* TaNb2Se6H3 in Cm: r2SCAN+D3(BJ) cell volume per atom 16.8 Å³ per atom
* Sr2Sn2SeS3 in Cm, No. 8: PBEsol cell volume per atom 26.4 Å³ per atom
* Ti4RuAlN2 in P-6m2: r²SCAN cell volume per atom 12.6 Å³ per atom
* Sn2BiSbSe6 in R3, No. 146: r2SCAN+rVV10 cell volume per atom 28.9 Å³ per atom
* FeSbTe in Pnma, No. 62: HISS (remark: not the ground state; doubtful: it relaxed to a cell whose proportions differ from the given one's by over 8%) cell volume per atom 30.1 Å³ per atom
* Mg2NbPd3 in P4/mmm, No. 123: r²SCAN cell volume per atom 15.7 Å³ per atom
* Nb5SeO in Cmmm: r2SCAN+D3(BJ) cell volume per atom 17.6 Å³ per atom
* BeGeSb2 in I-42d, No. 122: r²SCAN cell volume per atom 25.4 Å³ per atom
* Sn4GeC3 in P-43m, No. 215: r²SCAN cell volume per atom 18.9 Å³ per atom
* Zr3TiN4 in I4/mmm: PET-OMat-S (machine-learned potential) cell volume per atom 11.6 Å³ per atom
* LiPoO2Br in P21/m, No. 11: PBEsol cell volume per atom 18.5 Å³ per atom
* Ba3SrPt4In8 in Cm, No. 8: PBEsol cell volume per atom 25.3 Å³ per atom